- Cu(111) (A1)/HfSi(010) (FeB prototype) heterojunction, layers listed bottom to top, 12:2 commensurate supercell, up to 2.3% strain, close-packed directions misaligned by 1° between successive crystals: r2SCAN meta-GGA (remark: an idealized interface) interface plane spacing, Cu (lower) / HfSi (upper) 2.07 angstrom, smallest Cu–Si spacing between the lower Cu and the upper HfSi 2.28 angstrom, smallest Cu–Hf spacing between the lower Cu and the upper HfSi 2.60 angstrom